compound; space group; case; theory; remark; classical electron capture barrier at charge 0 from the configuration coordinate diagram [eV]; Eb (Marcus), electron capture, q = 0 [eV]; Eb (Marcus), hole capture, q = -1 [eV]
4H-silicon carbide; P6_3mc, no. 186; oxygen–nitrogen defect pair (O_C–N_C), h and k C sites, moment 1 μB for q = 0 and 0 μB for q = -1, metastable structure for q = -1; HISS; "one charge is never the lowest (negative U); such barriers missed their lab check, and real ones can be far lower"; 0.10; 0.11; 2.43